Simulation summary

crystal, space group, system, functional, result
Zr3Li, I4/mmm, "W_Li center, 1 out of 8", DFT (LDA), DOS within ~0.4 eV of EF 1.122 states/eV per atom
CdZn2S3, R3m, "(11-20) surface, 7.8 Å film", DFT-r2SCAN, specific surface energy 0.4 J/m2
L10 VIr, P4/mmm, "Mg substituting for V, 1 in 16", r2SCAN+D3(BJ)-ATM, substitution energy E_sub 0.7 eV
Ta2Hf5C7, C2/m, -, DFT-r2SCAN, unit-cell parameter a 5.611 Å; b lattice parameter 3.240 Å; unit-cell parameter c 18.65 Å